Formula	System	Theory	Remark	Result
amorphous InGaZnO4 with 6.9 OH per nm²	gain peak (mostly the bend of OH bonded to Al, Ga and In) in the infrared difference spectrum (after less before, reacting groups only, field normal to the surface, 20 cm-1 line width) of the step O-H* + O-AlMe2* → (O)2AlMe* + CH4 (earlier: AlMe3 monomer binds at O-H and loses Me as CH4), 1.2 nm² cell	r2SCAN+rVV10	not checked against measurements; one small patch, and a learned potential made the glass; noisy force constants; the product may have lower forms	IR intensity gain per cell, expressed as a single line of equal peak height 27 km/mol
adsorbed HCOOH → adsorbed HCOO + adsorbed H on Ru(10-15) bearing 1.2 adsorbed chd per nm²	1.69 nm² cell, chd: 1,3-cyclohexadiene	optB88-vdW//rev-vdW-DF2	the same calculation in rev-vdW-DF2 missed its lab check on clean surfaces' barriers; any barrier to entering the layer is left out	transition-state energy relative to the gas-phase reactant -0.83 eV
adsorbed H atom on the Al-terminated (110) surface of Al3Ta carrying 17.2 preadsorbed Al per nm²	1.4 nm² cell	RPBE//rev-vdW-DF2	the same calculation in rev-vdW-DF2 missed its lab check on clean surfaces	formation energy E_f with respect to gaseous H2 0.14 eV; change in adsorption energy relative to the clean surface (positive = weaker binding) -0.01 eV
initially bare TiN(100), then modified (added Cl: 2.8 per nm²)	recoil ejection of TiCl from the surface, kick along the outward normal to the group TiCl as a whole, which has 5 Ti-N bonds to the surface and whose Ti lies 2.31 Å below the highest atom, 0.71 nm² cell at 0 K, one trajectory after a recoil of 8.573 eV	r2SCAN molecular dynamics	-	change in TiCl height from 0 to 162.96 fs 3.51 angstrom